First-principles data

With r²SCAN, we obtain for a germanium dopant on a phosphorus site (site 2 of 4) in a sheet of SiP2 (silicon diphosphide) (1 out of 32) an electron affinity (EA) of 5.3 eV.
Calculations on a lead dopant on an antimony site in tetragonal Ti3Sb in No. 139 (1 out of 9) with r²SCAN yield a density of electronic states g(E) within roughly 0.4 eV on either side of the Fermi level of 1.001 states/eV per atom, a spin polarization around the Fermi energy of 10.82 %, a total magnetic moment per cell of 8.004 μ_B and a maximum atom-resolved spin moment of 0.931 μ_B.
With PBEsol+DMFT, we obtain for a neutral germanium-site vacancy in cubic V6GeSb in No. 200 (32-atom supercell) a long-time d-shell moment in the paramagnet (maximum over sites) of 0.365 μ_B and a largest equal-time local magnetic moment of any d shell of 1.943 μ_B.
Calculations on rhombohedral Ta3TiV6Cu2 in No. 160 with GGA-PBEsol yield a cell volume per atom of 14 Å3/atom.
Calculations on a thallium dopant on a gallium site in rhombohedral LaPdGaAl in No. 160 (1 out of 8) with PET-OMAD-S (machine-learned potential) yield an energy of substitution of 0.7 eV.
With r²SCAN, we obtain for a neutral indium antisite on the calcium site in hexagonal Ba4CaInAl5 in No. 187 (44-atom supercell) a density of electronic states g(E) within roughly 0.4 eV on either side of the Fermi level of 0.505 states/eV per atom.
With MACE-MPA-0 (machine-learned potential), we obtain for a niobium dopant on a hafnium site in rhombohedral HfZrTi2N4 in No. 166 (1 out of 4) an energy of substitution of 1.6 eV.
With r2SCAN+D3(BJ)-ATM, we obtain for an arsenic dopant on a selenium site (site 2 of 3) in monoclinic Hf4S3Se3Te2 in No. 8 (1 out of 6) a density of electronic states g(E) within roughly 0.4 eV on either side of the Fermi level of 0.147 states/eV per atom.